Calculated properties

With harmonic transition-state theory on r2SCAN+rVV10//rev-vdW-DF2, we obtain for loss of a C atom from CCHCHC* to the Rh(100) surface, leaving CHCHC* + C* (remark: the same calculation in rev-vdW-DF2 missed its lab check on barriers) a log10 of the forward rate constant in s⁻¹ (200 °C) of -0.4, a log10 of the forward rate constant in s⁻¹ (300 °C) of 1.9, a log10 of the forward rate constant in s⁻¹ (400 °C) of 3.6 and a log10 of the backward rate constant in s⁻¹ (300 °C, per site at unit coverages) of 1.0. Calculations on CH$_3$CH$_2$I* → CH$_3$CHI* + H* on Mo(110) precovered with 5.3 I/nm² (1.12 nm² cell) with harmonic transition-state theory on rev-vdW-DF2 (remark: this method missed its lab check on clean surfaces' barriers; the barrier may be too high, as the path starts above the reactants' lowest state; the layer rearranges into a higher form than its reference, and a lower one may exist) yield a log10 of the forward rate constant in s⁻¹ (200 °C) of 1.3, a log10 of the forward rate constant in s⁻¹ (300 °C) of 3.2, a log10 of the forward rate constant in s⁻¹ (400 °C) of 4.6 and a log10 of the reaction probability per collision from the gas (300 °C, if the layer doesn't block it) of -6.8. With harmonic transition-state theory on rev-vdW-DF2, we obtain for dissociation of adsorbed cyclo[CH(SiCl)CHCHCHCH] into adsorbed Cp and adsorbed SiCl on Sc/Si-terminated ScSi(010), with axes c < a < b (remark: this method missed its lab check on barriers; the path may rise further; only an estimate, as no saddle converged) a log10 of the forward rate constant in s⁻¹ (200 °C) of 10.1, a log10 of the forward rate constant in s⁻¹ (300 °C) of 10.3 and a log10 of the forward rate constant in s⁻¹ (400 °C) of 10.5. With harmonic transition-state theory on optB88-vdW//rev-vdW-DF2, we obtain for the reaction Ni(Me-amd)2* → Ni(CH3NC(CH3)NCH2)(Me-amd)* + H* on Ni/Si-terminated NiSi(111) precovered with 2.6 Si per nm² (1.54 nm² cell, Me-amd: N,N'-dimethylacetamidinate) (remark: the same calculation in rev-vdW-DF2 missed its lab check on clean surfaces' barriers; the surface itself rearranges; the saddle has no imaginary mode on a rigid slab; DFT didn't follow the whole path; may be too fast, as any rise to the separated fragments isn't counted) a log10 of the forward rate constant in s⁻¹ (200 °C) of -9.4, a log10 of the forward rate constant in s⁻¹ (300 °C) of -5.4 and a log10 of the forward rate constant in s⁻¹ (400 °C) of -2.6. Calculations on the splitting of Si$_3$H$_8$* into SiH$_3$SiH$_2$* and SiH$_3$* on the silicon-terminated (111) face of CoSi$_2$ already carrying 5.4 adsorbed cobalt atoms per square nanometer (1.12 nm² cell) with harmonic transition-state theory on RPBE//rev-vdW-DF2 (remark: a pose with a barely broken bond is lower; an adsorbed state may be short-lived; it may split as it lands; the program warned about an electronic state; the path may rise further; only an estimate, as no saddle converged) yield a log10 of the forward rate constant in s⁻¹ (200 °C) of 8.7, a log10 of the forward rate constant in s⁻¹ (300 °C) of 9.5 and a log10 of the forward rate constant in s⁻¹ (400 °C) of 10.0. With harmonic transition-state theory on r2SCAN+rVV10//rev-vdW-DF2, we obtain for the reaction iPr-amd* → CH3CH(CH3)NC(CH3)NC(CH3)CH3* + H* on Al/Cu-terminated θ-CuAl2(101) (iPr-amd: N,N'-diisopropylacetamidinate) (remark: the same calculation in rev-vdW-DF2 missed its lab check on barriers; the barrier may be too low, as DFT didn't follow the whole path) a log10 of the forward rate constant in s⁻¹ (200 °C) of 0.7, a log10 of the forward rate constant in s⁻¹ (300 °C) of 2.8, a log10 of the forward rate constant in s⁻¹ (400 °C) of 4.3 and a log10 of the backward rate constant in s⁻¹ (300 °C, per site at unit coverages) of 3.4. Calculations on Al(C5H5)Cl2* → AlCl2* + C5H5* over Al/Ru-terminated RuAl(110) with harmonic transition-state theory on rev-vdW-DF2 (remark: this method missed its lab check on barriers; an adsorbate's ring lies on the surface, and has nearly left its metal) yield a log10 of the forward rate constant in s⁻¹ (200 °C) of 9.0, a log10 of the forward rate constant in s⁻¹ (300 °C) of 9.8 and a log10 of the forward rate constant in s⁻¹ (400 °C) of 10.4. Calculations on the reaction Ir(EtCp)(chd)* → Ir(cyclo[CH2CHCHCHCHCH])(EtCp)* + H* on Ir(211) precovered with 7.7 O per nm² (1.82 nm² cell, chd: 1,3-cyclohexadiene) with harmonic transition-state theory on optB88-vdW//rev-vdW-DF2 (remark: the same calculation in rev-vdW-DF2 missed its lab check on clean surfaces' barriers; an adsorbate's ring lies on the surface, and has nearly left its metal; a lower path may have been missed; may be too fast, as any rise to the separated fragments isn't counted) yield a log10 of the forward rate constant in s⁻¹ (200 °C) of 11.8, a log10 of the forward rate constant in s⁻¹ (300 °C) of 12.0 and a log10 of the forward rate constant in s⁻¹ (400 °C) of 12.2. Calculations on AlH(CH$_3$)$_2$* dissociation to Al(CH$_3$)$_2$* and H* on the Al/Sc-terminated Al$_3$Sc(111) surface at a preadsorbed I coverage of 5.2 nm⁻² (1.16 nm² cell) with harmonic transition-state theory on RPBE//rev-vdW-DF2 (remark: an adsorbed state may be short-lived) yield a log10 of the forward rate constant in s⁻¹ (200 °C) of 11.4, a log10 of the forward rate constant in s⁻¹ (300 °C) of 11.6 and a log10 of the forward rate constant in s⁻¹ (400 °C) of 11.8. With harmonic transition-state theory on RPBE//rev-vdW-DF2, we obtain for the reaction Ru(CH2CHCHCH2)(PhEt)* → Ru(CH2CHCCH2)(PhEt)* + H* on Ru(10-15) precovered with 1.2 PhEt per nm² (1.69 nm² cell, PhEt: ethylbenzene) (remark: an adsorbate's ring lies on the surface, and has nearly left its metal; may be too fast, as any rise to the separated fragments isn't counted) a log10 of the forward rate constant in s⁻¹ (200 °C) of 7.9, a log10 of the forward rate constant in s⁻¹ (300 °C) of 8.9 and a log10 of the forward rate constant in s⁻¹ (400 °C) of 9.6. Calculations on the reaction PFO* → PF* + O* on Pt(111) with harmonic transition-state theory on optB88-vdW//rev-vdW-DF2 (remark: the same calculation in rev-vdW-DF2 missed its lab check on barriers) yield a log10 of the forward rate constant in s⁻¹ (200 °C) of -7.9, a log10 of the forward rate constant in s⁻¹ (300 °C) of -4.3, a log10 of the forward rate constant in s⁻¹ (400 °C) of -1.7 and a log10 of the backward rate constant in s⁻¹ (300 °C, per site at unit coverages) of 2.5. Calculations on the reaction CHNH* → CH* + NH* on Al/Ni-terminated NiAl(110) precovered with 5.3 Al(CH$_3$) per nm² (0.94 nm² cell) with harmonic transition-state theory on r2SCAN+rVV10//rev-vdW-DF2 (remark: the same calculation in rev-vdW-DF2 missed its lab check on clean surfaces' barriers) yield a log10 of the forward rate constant in s⁻¹ (200 °C) of -0.9, a log10 of the forward rate constant in s⁻¹ (300 °C) of 1.6 and a log10 of the forward rate constant in s⁻¹ (400 °C) of 3.3.